Computed values

Crystal  Symmetry  Case  Theory  Remark  Result
TeO2  Aea2  -  r2SCAN+D3(BJ)  -  density of states N(E) averaged over approximately E$_{F}$ ± 0.2 eV 0.026 states/eV per atom
TiPdCu  I4mm  on the lattice of HfPdCu  r2SCAN+SOC  -  density of states N(E) averaged over approximately E$_{F}$ ± 0.2 eV 0.551 states/eV per atom; avg. Fermi velocity v$_{F}$ 3.252 10⁵ m/s
Mo2Sn3Ge  Fmm2  on the lattice of Mo2Sn3Pb  HSEsol  -  density of states N(E) averaged over approximately E$_{F}$ ± 0.2 eV 0.254 states/eV per atom
ordered Ta$_{0.5}$Nb$_{0.5}$P  Pmm2, #25  biaxially strained by -0.75% in the (010) plane  HSE06  -  density of states N(E) averaged over approximately E$_{F}$ ± 0.2 eV 0.067 states/eV per atom; strain energy E$_{s}$ 1.946 meV/atom; direction-averaged in-plane stress σ$_{ip}$ (positive for tension) -2.780 GPa
Pd$_{5}$ZnAs  P4/mmm, #123  keeping the MgPd$_{5}$As lattice  HSE06  -  density of states N(E) averaged over approximately E$_{F}$ ± 0.2 eV 0.242 states/eV per atom
NiCaPN  P4/nmm, #129  -  HSE03  -  density of states N(E) averaged over approximately E$_{F}$ ± 0.2 eV 0.303 states/eV per atom
Ni$_{2}$LiP$_{2}$  I4/mmm, #139  -  optB88-vdW  -  density of states N(E) averaged over approximately E$_{F}$ ± 0.2 eV 0.530 states/eV per atom
gamma-CuTi  P4/nmm, #129  biaxially strained by -1.5% in the (110) plane  LDA  -  density of states N(E) averaged over approximately E$_{F}$ ± 0.2 eV 0.605 states/eV per atom; avg. Fermi velocity v$_{F}$ 3.887 10⁵ m/s
Mg4PdCu  I422  -  LDA  doubtful  density of states N(E) averaged over approximately E$_{F}$ ± 0.2 eV 0.452 states/eV per atom
CuIr$_{2}$Ti  P4/mmm, #123  -  SCAN+rVV10  -  density of states N(E) averaged over approximately E$_{F}$ ± 0.2 eV 0.787 states/eV per atom; avg. Fermi velocity v$_{F}$ 3.078 10⁵ m/s
Ag$_{3}$Te$_{2}$  P4mm, #99  -  WC  -  density of states N(E) averaged over approximately E$_{F}$ ± 0.2 eV 0.497 states/eV per atom
Ta$_{2}$WS$_{5}$Te  P3m1, #156  -  HSE06+D3(BJ)  -  density of states N(E) averaged over approximately E$_{F}$ ± 0.2 eV 0.616 states/eV per atom
GaHf$_{2}$N  P6$_{3}$/mmc, #194  ε = +1.5% along [1$\bar{1}$00], all other strain components zero  PBEsol  doubtful  density of states N(E) averaged over approximately E$_{F}$ ± 0.2 eV 0.300 states/eV per atom
PbSi3C3Sn  Pm  +2% biaxial strain in the (001) plane  PBEsol  -  density of states N(E) averaged over approximately E$_{F}$ ± 0.2 eV 0.290 states/eV per atom; strain energy E$_{s}$ 8.048 meV/atom; direction-averaged in-plane stress σ$_{ip}$ (positive for tension) 3.966 GPa
CoNiGeSi  Pmc21  -  r2SCAN  -  density of states N(E) averaged over approximately E$_{F}$ ± 0.2 eV 0.301 states/eV per atom
Sn$_{2}$Ni$_{2}$CuAg$_{3}$  Amm2, #38  -  PBEsol  -  density of states N(E) averaged over approximately E$_{F}$ ± 0.2 eV 0.466 states/eV per atom; modulus of rigidity (Hill average) 35.93 GPa; Young's modulus E in the Hill approximation 98.48 GPa; Poisson's ratio (Hill) 0.370; longitudinal wave speed c$_{L}$ in a polycrystal 4.199 km s⁻¹; transverse acoustic velocity v$_{T}$ in polycrystalline form 1.904 km s⁻¹
NiPtAuTa  I$\bar{4}$m2, #119  -  r2SCAN+rVV10  -  density of states N(E) averaged over approximately E$_{F}$ ± 0.2 eV 0.650 states/eV per atom; avg. Fermi velocity v$_{F}$ 2.904 10⁵ m/s; direction-averaged Drude plasma frequency 3.494 eV; bare in-plane plasma frequency ω$_{p}$,ab 3.931 eV; intraband plasma energy for polarisation parallel to the c axis 2.391 eV; bulk resistivity × MFP, directional mean 15.27 10⁻¹⁶ Ω m²
InRuZr$_{2}$  P4/mmm, #123  -  optB86b-vdW  -  density of states N(E) averaged over approximately E$_{F}$ ± 0.2 eV 0.869 states/eV per atom; avg. Fermi velocity v$_{F}$ 2.749 10⁵ m/s
Au3Mn2  I4/mmm  -  PBEsol  not the ground state  density of states N(E) averaged over approximately E$_{F}$ ± 0.2 eV 0.442 states/eV per atom; spin polarization around the Fermi energy -26.59 %; modulus of rigidity (Hill average) 35.68 GPa; Young's modulus E in the Hill approximation 99.00 GPa; maximum site-projected spin moment 3.888 Bohr magnetons; Poisson's ratio (Hill) 0.387
Zn2PS4  I-42m  -  WC  -  density of states N(E) averaged over approximately E$_{F}$ ± 0.2 eV 0.385 states/eV per atom
YZrAg2  Amm2  -  r2SCAN  -  density of states N(E) averaged over approximately E$_{F}$ ± 0.2 eV 1.187 states/eV per atom; avg. Fermi velocity v$_{F}$ 2.056 10⁵ m/s; direction-averaged Drude plasma frequency 3.128 eV; bulk resistivity × MFP, directional mean 13.12 10⁻¹⁶ Ω m²
SnAl$_{2}$In  Fm$\bar{3}$m, #225  -  MS-PBEl  doubtful  density of states N(E) averaged over approximately E$_{F}$ ± 0.2 eV 0.435 states/eV per atom; avg. Fermi velocity v$_{F}$ 12.58 10⁵ m/s
TiWSi$_{3}$C$_{5}$  P3m1, #156  -2.4% [11$\bar{2}$0] uniaxial strain  PBEsol+SOC  doubtful: the cells may differ in a second way, such as a distortion that only some of them made, so their differences needn't come from the stated change  density of states N(E) averaged over approximately E$_{F}$ ± 0.2 eV 0.245 states/eV per atom
AuSr$_{2}$Si  Amm2, #38  -  PBEsol+SOC  -  density of states N(E) averaged over approximately E$_{F}$ ± 0.2 eV 0.556 states/eV per atom; avg. Fermi velocity v$_{F}$ 3.470 10⁵ m/s